Simulation summary

formula	symmetry	functional	result
NbNiAs (niobium nickel arsenide)	Pnma	r2SCAN+DMFT at 600 K with a fixed double counting, paramagnetic	paramagnet's gap by DMFT 0.0 eV; mass enhancement by DMFT 1.16; electronic heat capacity coefficient γ by DMFT, per formula unit 0.9 mJ/(mol K²); largest instantaneous local moment along one axis by DMFT 1.70 μB; paramagnet's largest lasting local moment along one axis by DMFT 0.01 μB
O'3-NaNiO$_{2}$	-	r2SCAN+DMFT at 600 K	share of one kind of magnetic ion in the states at the poorer edge of the gap by DMFT 54 %